First-principles data

With PBEsol ΔSCF on r2SCAN+rVV10 geometries, we obtain for a surface Ta atom (bonded to H and 5 N; 0.5 Å below the adsorbate-free surface's top heavy atom) beside reacted HCl (split into Cl (on Ta) and H (on Ta)) on uncovered, distorted (100) face of TaN in its cubic phase (adsorbate coverage of 0.65 per nm²) (remark: its lab check passed, but had no case like this; the thin slab distorts; the surface is metastable, as it has a lower form; the slab is probably too thin, so it may be 0.4 eV off; other products may be lower) a ΔEB(Ta 4f7/2) relative to the substrate line of -0.38 eV.